Ca on Al's site next to Mg on Al's site in wurtzite AlN [P63mc] (charge +1, spin 3/2, about Cs symmetry, nucleus: Al with 4 N at 1.86 to 1.91 Å, 3.91 Å from the atom with the most spin, mean of 2 alike) was studied in DD-PBE0 on HSE06 geometries (remark: a state with opposed spins is lower; the ground state is unsure), where its ²⁷Al nuclear quadrupole coupling constant (NQCC) equals 6.71 MHz and its ∫(ρ↑ − ρ↓) dV over the atom's Voronoi cell equals -0.004 electrons.